gaseous Ta(NtBu)(OH)3⁺, doublet, cation of: (tert-butylimido)trihydroxotantalum by ωB97X-D3(BJ) -> minimum Hirshfeld Nα − Nβ for one hydroxo ligand 0.00, maximum integrated Hirshfeld spin density on one hydroxyl ligand 0.03
gaseous AlH(OH)2⁺, doublet, cation of: hydridodihydroxoaluminium by ωB97X-D3(BJ) (remark: a structure keeps a stray imaginary mode) -> minimum Hirshfeld Nα − Nβ for one hydroxo ligand 0.01, maximum integrated Hirshfeld spin density on one hydroxyl ligand 0.39
gaseous SeO(OH)2⁺, doublet, cation of: dihydroxooxoselenium by ωB97X-D3(BJ) -> minimum Hirshfeld Nα − Nβ for one hydroxo ligand 0.02, maximum integrated Hirshfeld spin density on one hydroxyl ligand 0.04